According to SOGGA11, SnGe6C [Pm] has a density of states N(E) averaged over approximately EF ± 0.4 eV of 0.212 states/eV per atom. At the HSEsol level, zinc-blende ZnS [F-43m] (under biaxial strain of -3% in the (111) plane, other dimensions fixed) shows a calculated direct gap Eg,dir of 3.429 eV. As measured, ZnS (sphalerite, F-43m) has a band gap of 3.8 eV (p-type). At the PET-OMat-S (machine-learned potential) level, ZnIn2SnP4 [I-42m] shows a shear modulus (VRH average) of 34.27 GPa, an aggregate Young's modulus Y (VRH) of 86.53 GPa, an elastic stiffness constant C11 of 89.76 GPa, an elastic stiffness constant C12 of 44.98 GPa, an elastic stiffness constant C13 of 46.31 GPa and an elastic stiffness constant C33 of 91.70 GPa. At the OFR2 level, Ca3Sn2GeTe6 [P1] (remark: doubtful: it includes the strain energy of another functional's geometry) shows a CaGeTe2–CaSnTe2 mixing energy (Pm endmembers as reference) of 1.405 meV/atom.